Computed values

V_O near the interface of m-HfO2 (001) over amorphous SiO2 (d = 3.4 Å from interface 1 into the monoclinic HfO2 layer, site with 3 Hf nearest neighbours) was studied in r2SCAN meta-GGA (remark: one site in one model; the same calculation in HSE06 missed its lab check), where its CTL (0/-2) relative to the m-HfO2 VBM equals 4.51 eV.